chalcopyrite GaInP2 (at 300 kelvin) was studied in r2SCAN meta-GGA, where its median free path (heat carriers) equals 480 nm, its median speed (heat carriers) equals 2.6 km/s and its median lifetime (heat carriers) equals 170 ps.

Within r²SCAN+rVV10, HgSSeZn in R3m (at 300 kelvin) is found to have a median speed (heat carriers along the worst direction) of 1.3 km/s and a median lifetime (heat carriers along the worst direction) of 26 ps.

PdP2O7 in P21/c was studied in r2SCAN meta-GGA, where its rms displacement along one axis at 298 K (Pd) equals 0.058 Å, its rms displacement along one axis at 298 K (P) equals 0.066 Å and its rms displacement along one axis at 298 K (O) equals 0.090 Å.

Cr2GeMnSe6 in R3 was studied in r²SCAN+U (remark: without LO-TO splitting), where its top optical phonon equals 258 cm⁻¹.